isolated system of one neutral helium atom and one neutral bismuth atom, lowest electronic state found, positive if the Bi end is positive by scalar-relativistic r²SCAN → dipole moment at a separation of 0.8 Å -1.95 D, dipole moment at a separation of 0.9 Å -1.97 D, dipole moment at a separation of 1 Å -1.80 D, dipole moment at a separation of 1.1 Å -1.60 D, dipole moment at a separation of 1.2 Å -1.40 D, dipole moment at a separation of 1.3 Å -1.23 D
isolated system of one neutral chromium atom and one neutral tin atom, lowest electronic state found, positive if the Sn end is positive by scalar-relativistic r²SCAN → dipole moment at a separation of 0.3 Å 1.84 D, dipole moment at a separation of 0.35 Å 2.12 D, dipole moment at a separation of 0.4 Å 1.48 D, dipole moment at a separation of 0.45 Å 0.15 D, dipole moment at a separation of 0.5 Å -3.73 D, dipole moment at a separation of 0.6 Å -2.73 D
gaseous V(CF3)4 by PBE0-D3(BJ) → molecular dipole 0.01 D, E_HOMO -8.79 eV, calculated ΔE_HOMO-LUMO 6.15 eV, zero point energy 142.5 kJ/mol, standard-state entropy at 298 K 558 J/(mol K), harmonic ν̃ of the most intense IR band 1232 cm-1
gaseous NbCl4(NMe2) by PBE0-D3(BJ) → molecular dipole 4.86 D, E_HOMO -7.98 eV, calculated ΔE_HOMO-LUMO 4.44 eV, zero point energy 229.4 kJ/mol, standard-state entropy at 298 K 471 J/(mol K), harmonic ν̃ of the most intense IR band 382 cm-1
gaseous [B(OtBu)3]2 by PBE0-D3(BJ) → molecular dipole 0.00 D, E_HOMO -7.78 eV, calculated ΔE_HOMO-LUMO 7.54 eV, zero point energy 2024.0 kJ/mol, standard-state entropy at 298 K 974 J/(mol K), harmonic ν̃ of the most intense IR band 1419 cm-1
isolated system of one neutral krypton atom and one neutral thallium atom, lowest electronic state found, positive if the Tl end is positive by scalar-relativistic r²SCAN → dipole moment at a separation of 0.8 Å -4.35 D, dipole moment at a separation of 0.9 Å -3.79 D, dipole moment at a separation of 1 Å -3.66 D, dipole moment at a separation of 1.1 Å -3.75 D, dipole moment at a separation of 1.2 Å -3.96 D, dipole moment at a separation of 1.3 Å -4.23 D
isolated system of one neutral lithium atom and one neutral scandium atom, lowest electronic state found, positive if the Sc end is positive by scalar-relativistic r²SCAN → dipole moment at a separation of 0.07 Å 1.55 D, dipole moment at a separation of 0.1 Å 1.47 D, dipole moment at a separation of 0.125 Å 1.42 D, dipole moment at a separation of 0.15 Å 1.35 D, dipole moment at a separation of 0.2 Å 0.66 D, dipole moment at a separation of 0.25 Å 0.54 D
gaseous [Ga(SMe)3]2 by PBE0-D3(BJ) → molecular dipole 3.02 D, E_HOMO -6.69 eV, calculated ΔE_HOMO-LUMO 5.91 eV, zero point energy 624.4 kJ/mol, standard-state entropy at 298 K 718 J/(mol K), harmonic ν̃ of the most intense IR band 422 cm-1
gaseous GeF3 by PBE0-D3(BJ) → molecular dipole 2.11 D, E_HOMO -8.82 eV, calculated ΔE_HOMO-LUMO 3.75 eV, zero point energy 16.8 kJ/mol, standard-state entropy at 298 K 300 J/(mol K), harmonic ν̃ of the most intense IR band 719 cm-1
gaseous AlCpH2, name: (cyclopentadienyl)dihydridoaluminium by ωB97M-V without VV10//ωB97X-D3(BJ) → μ_tot 1.88 D
gaseous AlCl2(OiPr), name: dichloro(isopropoxo)aluminium by ωB97M-V without VV10//ωB97X-D3(BJ) → μ_tot 2.25 D
gaseous Pt(MeCp)2 by PBE0-D3(BJ) → molecular dipole 0.00 D, E_HOMO -4.99 eV, calculated ΔE_HOMO-LUMO 3.54 eV, zero point energy 583.2 kJ/mol, standard-state entropy at 298 K 476 J/(mol K), harmonic ν̃ of the most intense IR band 3036 cm-1
isolated system of one neutral boron atom and one neutral technetium atom, lowest electronic state found, positive if the Tc end is positive by scalar-relativistic r²SCAN → dipole moment at a separation of 0.125 Å 2.12 D, dipole moment at a separation of 0.15 Å 2.12 D, dipole moment at a separation of 0.2 Å 2.12 D, dipole moment at a separation of 0.25 Å 1.89 D, dipole moment at a separation of 0.3 Å 1.39 D, dipole moment at a separation of 0.35 Å 1.49 D
isolated system of one neutral lithium atom and one neutral cesium atom, lowest electronic state found, positive if the Cs end is positive by scalar-relativistic r²SCAN → dipole moment at a separation of 0.1 Å 2.77 D, dipole moment at a separation of 0.125 Å 0.69 D, dipole moment at a separation of 0.15 Å 1.10 D, dipole moment at a separation of 0.2 Å 1.43 D, dipole moment at a separation of 0.25 Å 1.57 D, dipole moment at a separation of 0.3 Å 1.79 D
gaseous [ZnMe2]2 by PBE0-D3(BJ) → molecular dipole 0.01 D, E_HOMO -7.27 eV, calculated ΔE_HOMO-LUMO 6.75 eV, zero point energy 371.1 kJ/mol, standard-state entropy at 298 K 489 J/(mol K), harmonic ν̃ of the most intense IR band 697 cm-1
gaseous Ba(C5Me5)2(thf)2, from the crystal with space group C2/c, 4 formula units per primitive cell by rev-vdW-DF2 → total dipole moment μ_tot 8.46 D, average Ba–O bond length 2.804 Å, average Ba–C bond length 2.977 Å